First-principles data

hydroxylated monoclinic HfO2 (-111) facet with 2.3 terminal OH and 2.3 μ-OH groups per nm², I atom (bonded to Si; one of 2 alike) of intact adsorbed SiI4, coverage 0.76 per nm² by PBEsol ΔSCF on r2SCAN+rVV10 geometries (remark: not checked against measurements; partly dissociated, with a bond stretched by over 18%; at best metastable, as a reacted form is lower) → E_B(I 3d5/2) − E_B(I 3d5/2, I bonded to Si in SiI4 gas) -1.62 eV
gas-phase addition WOF4 + SiH3N(CH3)2 → W(N(CH3)2)(SiH3O)F4 by r2SCAN-D4//ωB97X-D3(BJ) (ωB97X-V for some structures) (remark: not checked against measurements) → enthalpy change of the reaction at 298 K -90.5 kJ mol⁻¹
AlN, Ta(Al) defect, charge +1, spin 1/2, about Cs symmetry, nucleus: Ta with 5 N at 1.96 to 2.78 Å, part of the defect and with the most spin by r2SCAN on HSE06 geometries (remark: transition-metal guests' couplings missed their lab check; the orbital term is left out, and may be large; the isotropic part lacks core polarization; in a test radical the isotropic part was over 25% off the all-electron value) → anisotropic hf constant b(¹⁸¹Ta) (defined by A∥ = a + 2b) -51.5 MHz
shorted metal-ferroelectric-metal structure of Pca2_1 Hf0.5Zr0.5O2(111) with Ru(0001) as top and bottom electrodes, 6 cation planes thick, ordered alloy, hcp Ru strained to fit the film, abrupt single-domain model, polarization counted from cubic fluorite, with Sc in place of all the outermost cations and 1/2 O removed for each outermost cation at its top interface, polarized toward the top interface by RPBE on r2SCAN+rVV10 geometries (remark: not checked against measurements) → internal electric field along the film normal (positive along the polarization) 2.2 MV/cm
reaction Rh(C2H4)2(acac)* → Rh(CH3C(O)CHC(CH2)O)(C2H4)2* + H* on Rh(111) precovered with 7.6 CO per nm², 1.57 nm² cell, acac: acetylacetonate by harmonic transition-state theory on r2SCAN+rVV10//rev-vdW-DF2 (remark: the same calculation in rev-vdW-DF2 missed its lab check on clean surfaces' barriers; the slab's lower magnetic state isn't used; may be too fast, as any rise to the separated fragments isn't counted) → log10 of the forward rate constant in s⁻¹ at 200 °C 8.0, log10 of the forward rate constant in s⁻¹ at 300 °C 8.9, log10 of the forward rate constant in s⁻¹ at 400 °C 9.5
the reaction Sc(MeCp)3* + H* → Sc(MeCp)2* + MeCpH* on Sc/Si-terminated ScSi(010) (axes c < a < b), MeCpH: 1-methylcyclopentadiene by rev-vdW-DF2 (remark: the saddle is only one stage's, and another may be higher; DFT didn't follow the whole path) → d_TS(Sc-C), breaking bond 2.37 angstrom, C···H distance in the TS geometry (bond making) 1.53 angstrom, modulus of the imaginary harmonic frequency of the transition structure on a rigid slab 852 cm⁻¹, Bader charge on the adsorbate in the transition state (net) -1.02 e, ZPVE correction to the forward barrier height -0.03 eV
free-standing (010) slab of antipolar orthorhombic (Pbca) Hf0.5Zr0.5O2 with 6 cation layers, indexed on a 10.0 × 5.2 × 5.1 Å cell, Hf and Zr in alternate planes, with 2 × (O replaced by 2 F) on each face per 51 Å² cell by r2SCAN+rVV10 (remark: not checked against measurements) → out-of-plane distance between metal-ion layers 1 and 2, numbered from the termination with the higher vacuum level 2.590 angstrom, out-of-plane distance between metal-ion layers 2 and 3, numbered from the termination with the higher vacuum level 2.628 angstrom, out-of-plane distance between metal-ion layers 3 and 4, numbered from the termination with the higher vacuum level 2.614 angstrom, out-of-plane distance between metal-ion layers 4 and 5, numbered from the termination with the higher vacuum level 2.627 angstrom, out-of-plane distance between metal-ion layers 5 and 6, numbered from the termination with the higher vacuum level 2.590 angstrom
gas-phase reaction of RhCl(CO)2 with HBr giving the oxidative-addition product RhHBrCl(CO)2 by ωB97X-D3(BJ) → r_Br–H (broken bond, product geometry) 2.87 angstrom, Mayer's bond order for the ruptured bromine-hydrogen bond in the reaction product 0.00, length of the new rhodium–bromine bond in the reaction product 2.43 angstrom, Mayer bond order of the new Rh-Br bond in the product 0.93, length of the new rhodium–hydrogen bond in the reaction product 1.49 angstrom, Mayer bond order of the new Rh-H bond in the product 0.95